First-principles data

| Formula | Symmetry | System | Method | Result |
|---|---|---|---|---|
| KZnLuH6 | P3m1 | - | DFT (PBEsol) | average volume per atom 10 Å³ per atom |
| K2SnGeCl6 | Pm | -1.5% biaxial strain in the (100) plane | r2SCAN meta-GGA | electron band mass 1.61 mₑ |